DFT results

When α-PbO2-type TiO2 with 1 Sn for Ti in 16 formula units (stress-free) is calculated with HSE06 on r²SCAN+rVV10 geometries (remark: the same calculation in r2SCAN+rVV10 missed its lab check; these methods wrongly put other TiO2 phases below rutile; the α-PbO2-type cell's phonons weren't tested), the energy relative to the rutile phase is -11.3 meV per formula unit.

When an O atom (bonded to 4 Zn; 2.91 Å from the defect) at interstitial H (charge +1; as a hydroxyl; nearest metals Zn at 2.3 Å, Zn at 2.3 Å, Zn at 2.5 Å, Zn at 2.5 Å and In at 2.6 Å) in In-Zn-O in the amorphous phase (In:Zn at. ratio 1:3) is calculated with HSE06 on r²SCAN geometries (remark: such values missed their lab check; a learned potential made the glass), the quadrupole coupling C_Q of ¹⁷O is 5.62 MHz.

We ran r²SCAN+rVV10 on an Al atom (in C2H5Al; bonded to 2 C, and to 2 O of the surface) of the adsorbed product of the step O-AlMe2* + H → O-AlMe(CH2)* + H2 (earlier: AlMe3 monomer binds at O-H and loses Me as CH4) on α-cristobalite SiO2(101) with 4.9 single silanols per nm² (coverage 0.61 per nm²) (remark: the product may have lower forms) and found that its shortest bond length Al-C is 1.95 Å, its longest bond length Al-C is 1.96 Å, its shortest bond length Al-O (to the surface) is 1.74 Å, its longest bond length Al-O (to the surface) is 1.99 Å and its height above the adsorbate-free surface's top heavy atom is 0.9 Å.

We ran scalar-relativistic r²SCAN on a two-atom system of uncharged B and Cl in free space (lowest-energy electronic solution found, classical scattering integral over the repulsive part of the pair potential, energy as E<sub>CM</sub>) (remark: not checked against measurements) and found that its momentum-transfer cross section (at 100 eV) is 1.97 Å², its momentum-transfer cross section (at 300 eV) is 0.958 Å², its momentum-transfer cross section (at 1000 eV) is 0.378 Å² and its momentum-transfer cross section (at 3000 eV) is 0.137 Å².

We ran r²SCAN+rVV10//rev-vdW-DF2 on the reaction 3 Mo(PF3)6(g) + 4/3 SiH3Cl(g) → Mo3Si(s) + 1/3 SiCl4(g) + 18 PF3(g) + 2 H2(g) (remark: this method missed its lab check, putting depositions too far uphill) and found that its electronic reaction energy is 11.51 eV, its reaction free energy with each gas at 1 bar (200 °C) is -2.11 eV, its reaction free energy with each gas at 1 bar (300 °C) is -4.66 eV and its reaction free energy with each gas at 1 bar (400 °C) is -7.17 eV.

When the gas-phase dissociation SiH3O⁺ (rearranged) → Si(O)H2⁺ + H (parent molecule: siloxy radical) is calculated with ωB97M-V//ωB97X-D3(BJ) (remark: not checked against measurements), the dissociation energy at 0 K is 5.58 eV.

When an O vacancy holding one H (charge 0; as H on metal; the missing O was bonded to 2 In and 1 Ga; nearest metals Ga at 1.8 Å, In at 2.2 Å, In at 2.4 Å, Ga at 3.3 Å and Zn at 3.3 Å) in low-density a-InGaZnO<sub>4</sub> (ρ = 4.75 g/cm³) is calculated with r2SCAN (remark: not checked against measurements; a learned potential made the glass; it may ionize in a larger cell; this form is never the stable one in HSE06), the standard deviation of the whole ESR pattern from In, Ga and H hyperfine splittings is 127.7 mT, the standard deviation of the whole ESR pattern from In, Ga and H hyperfine splittings (without the nucleus that adds most) is 92.6 mT and the participation ratio of the spin (as a share of a cell of about 170 atoms) is 0.045.

We ran ωB97M-V//ωB97X-D3(BJ) on the gas-phase dissociative ionization e⁻ + ZrMeCl2 → ZrCl2⁺ + CH3 + 2 e⁻ (remark: not checked against measurements) and found that its thermochemical threshold energy at 0 K is 10.37 eV.

We ran rev-vdW-DF2 on 1,3-cyclohexadiene adsorbed on Ru(10-15) (1.69 nm² cell, chd: 1,3-cyclohexadiene) (remark: a forced packing, past saturation) and found that its work function (3.5 per nm²) is 3.50 eV and its mean Bader charge per adsorbate (3.5 per nm²) is -0.44 e.

When the (B<sub>Si</sub>–H<sub>i</sub>) defect complex in beta-Si<sub>3</sub>N<sub>4</sub> [P6<sub>3</sub>/m] (spin state with total moment 0 μB for defect charge 0 and 1 μB for defect charge -1, metastable form of the defect at charge -1) is calculated with HSE06 (remark: it has rearranged away from the named sites; one charge is never the lowest (negative U)), the mass-weighted displacement ΔQ between the charge states (0/-1) is 1.87 amu^½ Å and the largest displacement of an atom between the charge states (0/-1) is 0.97 Å.

When the point defect C<sub>i</sub> in 2H-AlN (total magnetic moment 0 μB for q = +4 and 1 μB for q = +3) is calculated with DD-r²SCAN (remark: one charge is never the lowest (negative U); the same atoms are lower as another defect; an unsure charge correction; such values missed their lab check), the relaxation energy (charge +4, from the geometry of charge +3) is 1.55 eV, the Huang Rhys factor (charge +4, from the geometry of charge +3) is 21, the effective phonon energy (charge +4, along the +4/+3 configuration coordinate) is 71 meV, the relaxation energy (charge +3, from the geometry of charge +4) is 1.34 eV, the Huang Rhys factor (charge +3, from the geometry of charge +4) is 19 and the effective phonon energy (charge +3, along the +4/+3 configuration coordinate) is 67 meV.

When the (Cr<sub>Rh</sub>–V<sub>Rh</sub>) defect complex in face-centered cubic Rh (lowest-energy state along the hop path) is calculated with r2SCAN (remark: the same calculation in PBEsol missed its lab check), the lowest principal value of the elastic dipole (positive if it expands the crystal) is -9.4 eV, the middle principal value of the elastic dipole (positive if it expands the crystal) is -9.4 eV and the highest principal value of the elastic dipole (positive if it expands the crystal) is -9.3 eV.

When the ligand substitution reaction of [Ba(H<sub>2</sub>O)<sub>9</sub>]²⁺ with C<sub>6</sub>H<sub>5</sub>O<sub>7</sub>³⁻ that produces [Ba(C<sub>6</sub>H<sub>5</sub>O<sub>7</sub>)(H<sub>2</sub>O)<sub>5</sub>]⁻ and 4 H<sub>2</sub>O in aqueous medium (ligand, in any protonation state: citrate) is calculated with ωB97M-V/SMD//B3LYP-D4 with 12 explicit outer waters (remark: this method missed its lab check; the method's mean absolute error on like measurements is 1.8 log units), the log10 of the binding constant at 25 °C is 2.8 and the standard Gibbs energy of reaction at 25 °C is -16.2 kJ/mol.

We ran scalar-relativistic LDA on a two-atom system of uncharged O and Cl in free space (lowest-energy electronic solution found, vs. two non-interacting atoms) (remark: not checked against measurements) and found that its interaction energy (0.35 Å apart) is 901.4 eV, its interaction energy (0.4 Å apart) is 645.5 eV, its interaction energy (0.45 Å apart) is 479.5 eV, its interaction energy (0.5 Å apart) is 367.2 eV, its interaction energy (0.6 Å apart) is 221.1 eV and its interaction energy (0.7 Å apart) is 123.5 eV.

When the gas-phase reaction Li(OtBu) → Li(OH) + Me2C=CH2 is calculated with ωB97M(2)//PBE0-D3(BJ) (remark: not checked against measurements), the reaction enthalpy at 298 K is 67.1 kJ/mol.

When the etch reaction NiCl2(s) + CH3CN(g) → NiCl2(CH3CN)(g) of NiCl<sub>2</sub> (bulk) [R-3m] is calculated with HSE06-D3(BJ)//r²SCAN+rVV10 (remark: only r2SCAN+rVV10 has a lab check's verdict), the overall reaction energy per atom removed is 1.61 eV.